First-principles data

| formula | space group | theory | bandwidth of hyperbolic dispersion [eV] | average interband ε₂ between 800 and 2500 nm |
|---|---|---|---|---|
| Nb$_2$VZn | P4/mmm, No. 123 | r²SCAN | 0.00 | 41 |
| CaCuAu$_4$Zn$_2$ | R$\bar{3}$m, No. 166 | r²SCAN | 0.00 | 42 |
| La$_4$Ag$_3$Au$_2$ | P$\bar{3}$m1, No. 164 | r²SCAN | 0.00 | 40 |
| MgVRh | P4/nmm, No. 129 | r²SCAN | 0.00 | 50 |